Calculated properties

crystal & symmetry & functional & remark & formation enthalpy [eV atom⁻¹] \\
\hline
CaZn$_3$O$_4$ (calcium zinc oxide) & No. 8 & rSCAN & doubtful: it includes the strain energy of another functional's geometry & -1.97 \\
intermetallic AgCu$_2$Ga & No. 123 & LDA & doubtful: it includes the strain energy of another functional's geometry & -0.02 \\
intermetallic IrNiCuAl$_3$ & No. 63 & r²SCAN & - & -0.48 \\
Ga2AlAs3 & I-4m2 & LDA & - & -0.39 \\